Computed values

According to GAM, tetragonal Au2In(101) in I4/mcm (t_film = 6.8 Å) has a work function of 4.25 eV.
At the vdW-DF3-opt1 level, tetragonal Ba3Sr4(101) in I4/mmm (t_film = 9.5 Å) shows a work function of 2.56 eV.
According to r²SCAN+D3(BJ)-ATM, a neutral selenium-on-antimony antisite (Se_Sb) in a sheet of Bi4Sb2SeTe8 (cell size N_atoms = 30) (remark: doubtful) has a work function of 5.08 eV.
At the HSE06 hybrid DFT level, hexagonal Y3RhAl3Sn2(10-10) in P-62m (t_film = 6.2 Å) shows a work function of 3.71 eV.
At the DFT (PBEsol) level, rhombohedral V2WMo2(0001) in R-3m (t_film = 13.3 Å) shows a work function of 4.02 eV.
According to r2SCAN meta-GGA, tetragonal Ca2Mg3Y(110) in P4/mmm (t_film = 10.8 Å) has a work function of 3.31 eV.
According to r2SCAN meta-GGA, tetragonal AuCu3Al2(001) in I41/amd (t_film = 5.7 Å) (remark: doubtful) has a work function of 4.56 eV.
According to DFT (PBEsol), tetragonal VMoRu(110) in P4/nmm (t_film = 8.5 Å) has a work function of 4.71 eV.
According to DFT (PBEsol), monoclinic Ca3Ga2Ge4(010) in C2/m (t_film = 8.2 Å) (remark: doubtful: the cells may differ in a second way, such as a distortion that only some of them made, so their differences needn't come from the stated change) has a work function of 3.62 eV.
According to DFT-LDA, orthorhombic ZrCoSi3(100) in Cmmm (t_film = 7.6 Å) has a work function of 4.73 eV.
According to DFT-LDA, the (101) surface of ZrTaC2 in P4/nmm (9.1 Å film) has a work function of 3.72 eV.
At the r2SCAN meta-GGA level, cubic VGe(001) in P213 (t_film = 7.2 Å) shows a work function of 4.30 eV.
At the HISS level, a (100) surface slab of Ni2Si (≈8 Å thick, Ni → Pt substitution at the outermost Ni sites) shows a work function of 5.19 eV.
At the DFT-LDA level, cubic HfCrFeAl(110) in F-43m (t_film = 8.6 Å) shows a work function of 4.26 eV.
According to HSE12s, trigonal YSc2S3(11-20) in P-3m1 (t_film = 5.6 Å) has a work function of 2.61 eV.
At the DFT (PBEsol) level, niobium replacing hafnium (Nb_Hf) (site 2 of 3) in a sheet of ordered Hf0.75Ti0.25SSe (sublattice concentration 1/9) shows a work function of 5.37 eV.
According to TM, the (0001) surface of Au in Fm-3m (9.8 Å film) has a work function of 5.10 eV. Experimentally, Au (Fm-3m) has a work function of 5.2 eV (approximate value).
According to HSE06 hybrid DFT, rhombohedral Mg2Sc2Ag3(0001) in R-3m (t_film = 21.3 Å) has a work function of 3.70 eV.
At the MGGAC level, a (100) film of HfWO4 (about 10 Å thick ({110} on the underlying tetragonal axes)) shows a work function of 4.93 eV.
At the HSE06 hybrid DFT level, monoclinic IrTe5(010) in C2/m (t_film = 6.1 Å) shows a work function of 4.93 eV.
According to r2SCAN meta-GGA, rhombohedral ScZr3Ru4(10-10) in R-3m (t_film = 6.6 Å) has a work function of 3.46 eV.
At the DFT (PBEsol) level, rhombohedral Nb7Rh6(10-11) in R-3m (t_film = 8.9 Å) shows a work function of 4.33 eV.
According to r²SCAN+rVV10, the (010) surface of Zr2Co2Al in Immm (7.8 Å film) has a work function of 4.27 eV.
According to r2SCAN meta-GGA, tetragonal SrMnRhGe2(100) in I-4m2 (t_film = 6.2 Å) has a work function of 3.68 eV.